DFT results

[PBE] Cr2Tl (I4/mmm), biaxial ε_∥ = -3%, (001) plane: electronic density of states near the Fermi level (within about 0.2 eV) = 0.996 states/eV per atom, mean carrier speed at the Fermi energy = 2.781 10⁵ m/s, E(ε) − E(0) = 11.41 meV/atom, mean in-plane stress σ_∥ (positive = tensile) = -4.044 GPa
[r2SCAN] In5GaSb6 (C2/m), pressurized to 0.5 GPa: a = 13.29 Å, cell parameter along the b axis = 6.054 Å, lattice parameter c = 8.600 Å, ρ_calc = 6.975 g/cm³, average nearest-neighbour interatomic distance = 2.954 Å, minimum first-shell coordination distance d_min of Sb = 2.872 Å
[HSE06@PBE] ordered W0.5Mo0.5Se2, two-dimensional structure: theoretical band-gap energy = 1.99 eV
[PET-OMAD-S (machine-learned potential)] Zr2GeSiO8 (I-4), uniaxial strain ∥ [100]: -1%: E(ε) − E(0) = 0.848 meV/atom, uniaxial normal stress (compression negative) = -2.737 GPa